Formula & Case & Method & Remark & Result \\
\hline
hydroxylated ($\bar{1}$11) surface of monoclinic ZrO$_{2}$, with 4.5 bridging OH groups per nm² & reaction Ru(tmm)(CO)3 → Ru(tmm)(CO)2* + CO (Ru(tmm)(CO)3 = tricarbonyl(trimethylenemethane)ruthenium) at a full inhibitor layer of (dimethylamino)trimethylsilane (bound by SiMe3(NMe2) + H* → SiC3H9* + C2H7N; 3.0 per nm²), at a gas pressure of 10 Pa, in a 1.33 nm² simulation cell & transition-state theory on rev-vdW-DF2//r2SCAN+rVV10 & not checked against measurements; from a constrained structure, not a true saddle; the final products' energy is unknown; with estimated vibrations & log10 of the net rate per site in s⁻¹, ignoring competing reactions (150 °C) -47.3; log10 of the net rate per site in s⁻¹, ignoring competing reactions (250 °C) -38.4; log10 of the net rate per site in s⁻¹, ignoring competing reactions (350 °C) -32.4 \\
β-Si$_{3}$N$_{4}$(0001) with 6.0 OH/nm² and 6.0 NH/nm² & reaction Ru(dmbd)(CO)3 → Ru(dmbd)(CO)2* + CO (Ru(dmbd)(CO)3 = tricarbonyl(2,3-dimethylbutadiene)ruthenium), at a gas pressure of 10 Pa, in a 1.50 nm² simulation cell & transition-state theory on rev-vdW-DF2//r2SCAN+rVV10 & this method missed its lab check on sticking probabilities; the slab has a lower form; with estimated vibrations & log10 of the net rate per site in s⁻¹, ignoring competing reactions (150 °C) -13.9; log10 of the net rate per site in s⁻¹, ignoring competing reactions (250 °C) -11.4; log10 of the net rate per site in s⁻¹, ignoring competing reactions (350 °C) -9.7; log10 of the net rate per site in s⁻¹, ignoring competing reactions (450 °C) -8.5 \\